Simulation summary

Task: estimate the r2SCAN meta-GGA result for interstitial F in B-Nb2O5 (C2/c) (remark: the guest may have taken a host atom's site).
Answer: fluorine Bader net charge at a total defect charge of +4 -0.72 e, fluorine Bader net charge at a total defect charge of +3 -0.73 e, fluorine Bader net charge at a total defect charge of +2 -0.73 e and fluorine Bader net charge at a total defect charge of +1 -0.73 e

Q: What does r2SCAN meta-GGA give for the point defect F(i) in Aurivillius-phase strontium bismuth tantalum oxide (Cmc2_1) (remark: the guest may have taken a host atom's site; this charge state isn't settled)?
A: The fluorine Bader net charge at a total defect charge of +5 is -0.77 e.

Task: estimate the r2SCAN meta-GGA result for the point defect F(P) in ordered In0.25Al0.75P (P-43m) (an ordered alloy).
Answer: fluorine Bader net charge at a total defect charge of +2 -0.97 e and fluorine Bader net charge at a total defect charge of 0 -1.00 e